Computed values

1. atomic H adsorbed on bare C54-TiSi2(001), coverage 0.64 per nm²: RPBE (remark: not checked against measurements; the thin slab distorts; the surface is metastable, as it has a lower form) adsorption energy (negative if bound) -2.38 eV, adsorption energy (against half a free H2 molecule) -0.10 eV